1. CaMg2Sb2 (0001) [P-3m1, No. 164], 7.6 Å thick film: DFT-PBE surface energy per unit area 0.51 J m-2
2. B2 RuAl (110) [Pm-3m, No. 221], 8.4 Å thick film: DFT-r2SCAN surface energy per unit area 2.44 J m-2
3. Ge2N2O (010) [Cmc2_1, No. 36], 5.8 Å thick film: DFT-PBE surface energy per unit area 1.45 J m-2
4. PbS (10-10) [P6_3mc, No. 186], 3.6 Å thick film: DFT-r2SCAN (remark: doubtful: it includes the strain energy of another functional's geometry) surface energy per unit area 0.38 J m-2
5. FeCoPt2 (110) [Pmmm, No. 47], 4.4 Å thick film: DFT-PBE (remark: doubtful: the reference from which the result counts may be unsound) surface energy per unit area 1.11 J m-2
6. CuPt-ordered GaP0.5As0.5 (11-20), 5.9 Å thick film: WC surface energy per unit area 0.80 J m-2
7. Sc2O3 (0001) [R-3c, No. 167], 9.4 Å thick film: DFT-PBEsol surface energy per unit area 1.32 J m-2
8. CdI2-type NiTe2 (11-20), 9.7 Å thick film: DFT-PBE surface energy per unit area 0.52 J m-2